Calculated properties

crystal, space group, system, theory, result
PtLa6O12, R-3, -, DFT (r2SCAN), O 2p PDOS per atom integrated over occupied states 4.7; mean energy of the filled oxygen 2p states measured from the valence band edge -1.75 eV
Cs3SbBr2F6, C2/m, -, DFT (r2SCAN), energy offset between the first and second valence bands 0.04 eV
PuO2(OH)2, C2/m, -, r2SCAN+rVV10, mh* (DOS) 11 m_0; hole effective density of states (Nv) at 300 K 8.7e+20 per cm³; energy offset ΔE to the next same-spin valence band 0.03 eV
V3GaN, Cmcm, -, DFT (r2SCAN), mean Bader basin volume V_Bader of V 10.6 Å³; mean Bader basin volume V_Bader of Ga 17.8 Å³; mean Bader basin volume V_Bader of N 9.7 Å³
NpPaLi2N4, I-4m2, -, DFT (r2SCAN), magnetization M 0.00 μB/atom
Ir2InB, Imm2, 193Ir Mössbauer spectrum, DFT (r2SCAN), average isomer shift relative to Ir metal -0.68 mm/s
MgCa2TeO6, C2/m, -, DFT (r2SCAN), shortest Te–O bond length 1.92 Å; shortest Mg–O bond length 2.05 Å; shortest Ca–O bond length 2.32 Å
Sn4InCo, C2/c, -, DFT (r2SCAN), Bader partial charge averaged over Co sites -0.41 e; Bader partial charge averaged over In sites 0.17 e; Bader partial charge averaged over Sn sites 0.06 e